Simulation summary

We ran PBEsol on the band of the O-H stretch of weakly hydrogen-bonded OH bonded to Si (the higher in wavenumber of 2 such; 2 modes per cell) at the reacting site before the step O-H* + HfCp2Me2 → O-Hf(C5H5)2Me* + CH4 on α-cristobalite SiO2(101) with 4.9 single silanols per nm² (1.6 nm² cell) (remark: not checked against measurements; rough, from few k-points) and found that its per-cell infrared absorption intensity summed over x and y in the surface plane is 780 km/mol.
When the band of the bend of NH bonded to two Si (the 3rd highest in wavenumber of 4 such; one mode per cell) at the reacting site after the step N-H* + SiCl4 → N-SiCl3* + HCl on β-Si3N4(0001) with 6.0 NH2 and 6.0 NH per nm² (1.5 nm² cell) is calculated with PBEsol (remark: not checked against measurements; the product may have lower forms; rough, from few k-points), the per-cell infrared absorption intensity summed over x and y in the surface plane is 240 km/mol.
When the band of the bend of SiH bonded to three Si (the higher in wavenumber of 2 such; one mode per cell) at the reacting site after the step Si2H6(g) → SiH3* + SiH3* (at two bonded surface atoms (bare Si and bare Ge)) on Si(110) with adsorbed H covering the rest of the surface (in-plane cell area of 1.3 nm²) is calculated with PBEsol (remark: not checked against measurements; the product may have lower forms; rough, from few k-points), the per-cell infrared absorption intensity summed over x and y in the surface plane is 280 km/mol.